{"formula": "LaPd2Sb2", "sg": "P4/nmm", "case": "neutral Sb_{Pd} defect (4-fold site), 30-atom supercell, elemental reference states", "xc": "PBEsol", "energy of formation [eV]": 2.27}
{"formula": "HgMg2Te5Zn2", "sg": "Cm", "case": "neutral Mg_{Te} defect (site 1 of 5), 30-atom supercell, elemental reference states", "xc": "PET-OMat-S (machine-learned potential)", "energy of formation [eV]": 2.20}
{"formula": "CoNiSi2Ta2", "sg": "R3m", "case": "neutral Va_{Co} defect, 24-atom supercell, elemental reference states", "xc": "PET-OMat-S (machine-learned potential)", "energy of formation [eV]": 1.67}
{"formula": "ordered InP0.25As0.75", "sg": "R3m", "case": "neutral Va_{As} defect (site 3 of 3), 32-atom supercell, elemental reference states", "xc": "PET-OMat-S (machine-learned potential)", "energy of formation [eV]": 2.14}
{"formula": "Na3Cl2I", "sg": "P-3m1", "case": "neutral Na vacancy (next to 6 Cl), 24-atom cell, from the pure elements", "xc": "SevenNet-0+D3(BJ) (machine-learned potential)", "energy of formation [eV]": 3.23}
{"formula": "Pb4S2SeTe", "sg": "R3m", "case": "neutral Va_{Pb} defect (next to 6 S), 32-atom supercell, elemental reference states", "xc": "MACE-MPA-0 (machine-learned potential)", "energy of formation [eV]": 1.57}
{"formula": "MgO3Zn2", "sg": "Cmc2_1", "case": "neutral Va_{Zn} defect (site 1 of 2), 24-atom supercell, elemental reference states", "xc": "SevenNet-0 (machine-learned potential)", "energy of formation [eV]": 5.60}
{"formula": "CGe3Ru4", "sg": "R3", "case": "neutral Va_{Ru} defect (site 1 of 2), 32-atom supercell, elemental reference states", "xc": "PET-OMat-S (machine-learned potential)", "energy of formation [eV]": 0.82}
{"formula": "N3Ti2Zr", "sg": "I4/mmm", "case": "neutral H_{i} defect, 30-atom supercell, elemental reference states", "xc": "PBEsol", "energy of formation [eV]": 1.74}
{"formula": "InLa2Ni2", "sg": "P4/mbm", "case": "neutral Ni_{In} defect, 30-atom supercell, elemental reference states", "xc": "MACE-MPA-0 (machine-learned potential)", "energy of formation [eV]": 1.22}
{"formula": "Al5IrRh4", "sg": "P4/m", "case": "neutral Ir_{Rh} defect, 30-atom supercell, elemental reference states", "xc": "PBEsol", "energy of formation [eV]": 0.29}
{"formula": "ordered Hf0.25Ti0.75N", "sg": "P4/mmm", "case": "neutral Va_{Hf} defect, 32-atom supercell, elemental reference states", "xc": "PET-OMat-S (machine-learned potential)", "energy of formation [eV]": 3.45}
{"formula": "AlInPSb", "sg": "Pmm2", "case": "neutral Al_{In} defect, 32-atom supercell, elemental reference states", "xc": "MACE-MPA-0+D3(BJ) (machine-learned potential)", "energy of formation [eV]": -0.29}
{"formula": "AlIn3Mg2O8", "sg": "R-3m", "case": "neutral In_{Mg} defect, 28-atom supercell, elemental reference states", "xc": "PET-OMat-S (machine-learned potential)", "energy of formation [eV]": 3.45}
{"formula": "theta-Al2O3", "sg": "C2/m", "case": "neutral O interstitial, 60-atom cell, O-rich", "xc": "r²SCAN", "energy of formation [eV]": 2.51}
{"formula": "MoS3TeTi", "sg": "P3m1", "case": "neutral Te_{Mo} defect, 24-atom supercell, elemental reference states", "xc": "vdW-DF2", "remark": "doubtful: it includes the strain energy of another functional's geometry", "energy of formation [eV]": 5.81}
{"formula": "F9LuSc2", "sg": "Cmmm", "case": "neutral Va_{F} defect (site 3 of 4), 24-atom supercell, elemental reference states", "xc": "PBEsol", "energy of formation [eV]": 6.52}
{"formula": "O3SnZn", "sg": "R32", "case": "neutral Va_{Sn} defect, 40-atom supercell, elemental reference states", "xc": "WC", "remark": "doubtful: it includes the strain energy of another functional's geometry", "energy of formation [eV]": 9.77}
{"formula": "Al10MnTa", "sg": "P312", "case": "neutral Va_{Al} defect (site 4 of 5), 36-atom supercell, elemental reference states", "xc": "PBE", "remark": "doubtful: it includes the strain energy of another functional's geometry", "energy of formation [eV]": 1.25}
{"formula": "NbS2ScSe2", "sg": "P3m1", "case": "neutral Va_{Sc} defect, 24-atom supercell, elemental reference states", "xc": "LDA", "remark": "doubtful: it includes the strain energy of another functional's geometry", "energy of formation [eV]": 5.82}
{"formula": "BiSbTe3", "case": "neutral Te vacancy (next to 3 Bi and 3 Sb) in a sheet, 35-atom cell, from the pure elements", "xc": "r²SCAN+D3(BJ)", "remark": "doubtful: it includes the strain energy of another functional's geometry", "energy of formation [eV]": 1.89}
{"formula": "ordered In0.5Ga0.5Sb", "sg": "P-4m2", "case": "neutral Va_{Ga} defect (site 1 of 2), 24-atom supercell, elemental reference states", "xc": "RPBE", "remark": "doubtful: it includes the strain energy of another functional's geometry", "energy of formation [eV]": 2.05}
{"formula": "CuO", "sg": "P4_2/mmc", "case": "neutral O_{i} defect, supercell of 32 atoms, under oxygen-rich conditions", "xc": "r²SCAN", "energy of formation [eV]": 1.78}
{"formula": "AlGaIn2O6", "sg": "P-6m2", "case": "neutral Va_{O} defect (next to 3 Al), 30-atom supercell, elemental reference states", "xc": "MACE-MPA-0 (machine-learned potential)", "energy of formation [eV]": 6.14}